DFT results

We ran hybrid DFT (HSE06) on a complex of magnesium at the silicon position and nitrogen at the carbon position in 4H-silicon carbide (4H polytype, charge +1, spin 1, on the hexagonal site of C and the quasi-cubic site of Si, about Cs symmetry, nucleus: Si with 4 C at 1.85 to 1.88 Å, 1.85 Å from the atom with the most spin, mean of 2 alike, the higher in isotropic coupling's size of 2 such) (remark: the isotropic part lacks core polarization) and found that its isotropic hyperfine constant a(²⁹Si) is 13.6 MHz and its anisotropic part b of the silicon-29 hyperfine interaction (where A∥ = a + 2b) is 0.22 MHz.

When a complex of a substitutional gold dopant and manganese in an interstitial position in diamond cubic silicon (Fd-3m) (charge 0, spin 2, about Cs symmetry, nucleus: Si with 3 Si at 2.33 to 2.38 Å, 1 Au at 2.47 Å and 1 Mn at 2.73 Å, 2.73 Å from the atom with the most spin, mean of 2 alike) is calculated with PBEsol on HSE06 geometries (remark: sensitive to the k-mesh; the isotropic part lacks core polarization), the isotropic hyperfine constant a(²⁹Si) is 9.87 MHz and the anisotropic part b of the silicon-29 hyperfine interaction (where A∥ = a + 2b) is 2.67 MHz.

We ran hybrid DFT (HSE06) on a complex of sulfur at the oxygen position and zirconium at the silicon position in α-quartz silica (P3221) (charge +3, spin 1/2, about C1 symmetry, nucleus: Si with 3 O at 1.59 Å and 1 S at 2.34 Å, 2.34 Å from the atom with the most spin) (remark: the isotropic part lacks core polarization) and found that its isotropic hyperfine constant a(²⁹Si) is 19.9 MHz and its anisotropic part b of the silicon-29 hyperfine interaction (where A∥ = a + 2b) is 0.70 MHz.

When osmium at the silicon position in β-silicon nitride (P63/m) (charge -1, spin 1/2, about Cs symmetry, nucleus: Si with 4 N at 1.66 to 1.75 Å, 3.09 Å from the atom with the most spin, mean of 2 alike) is calculated with PBEsol on HSE06 geometries (remark: the isotropic part lacks core polarization), the isotropic hyperfine constant a(²⁹Si) is -39.5 MHz and the anisotropic part b of the silicon-29 hyperfine interaction (where A∥ = a + 2b) is -1.78 MHz.

When Cu on Hf's site in HfSiO4 (I41/amd) (charge -1, spin 1, about C2v symmetry, nucleus: Si with 4 O at 1.63 Å, 3.39 Å from the atom with the most spin, mean of 2 alike) is calculated with hybrid DFT (HSE06) (remark: the isotropic part lacks core polarization), the isotropic hyperfine constant a(²⁹Si) is -1.79 MHz and the anisotropic part b of the silicon-29 hyperfine interaction (where A∥ = a + 2b) is -0.86 MHz.

When a complex of nitrogen on the oxygen site and nitrogen on the oxygen site in sinoite (disilicon dinitride oxide) (charge +1, spin 1/2, about Cs symmetry, nucleus: Si with 4 N at 1.69 to 1.84 Å, 2.7 Å from the atom with the most spin, mean of 2 alike) is calculated with PBEsol on HSE06 geometries (remark: the isotropic part lacks core polarization), the isotropic hyperfine constant a(²⁹Si) is 9.92 MHz and the anisotropic part b of the silicon-29 hyperfine interaction (where A∥ = a + 2b) is -0.96 MHz.